Computed values

formula & space group & case & theory & result \\
\hline
baddeleyite-type HfO2 & - & O–Ti defect pair (O_i–Ti_Hf), charge +1, spin 1/2, about C1 symmetry, nucleus: O with 3 Hf at 2.04 to 2.13 Å and 1 O at 2.33 Å, 2.33 Å from the atom with the most spin & HSE06 & isotropic ¹⁷O HFCC -20.9 MHz; A_dip(¹⁷O) (A∥ = A_iso + 2A_dip) -14.6 MHz; oxygen-17 quadrupole coupling constant (QCC) 1.01 MHz; quadrupole asymmetry parameter 0.23; atomic spin population (Voronoi partitioning) 0.082 electrons; s contribution to the site's PAW-sphere spin magnetisation 0.003 electrons \\
HfZrO4 & Pc & Al on Hf's site next to Ta on Hf's site, polar orthorhombic phase, Hf and Zr in alternate (001) planes, charge -1, spin 1/2, about C1 symmetry, nucleus: O with 1 Ta at 2.11 Å, 2 Zr at 2.13 to 2.27 Å and 1 Hf at 2.27 Å, 2.11 Å from the atom with the most spin & HSE06 & isotropic ¹⁷O HFCC 1.48 MHz; A_dip(¹⁷O) (A∥ = A_iso + 2A_dip) -3.48 MHz; oxygen-17 quadrupole coupling constant (QCC) 0.90 MHz; quadrupole asymmetry parameter 0.85; atomic spin population (Voronoi partitioning) 0.041 electrons; p-projected spin magnetization within the atom's PAW sphere 0.005 electrons \\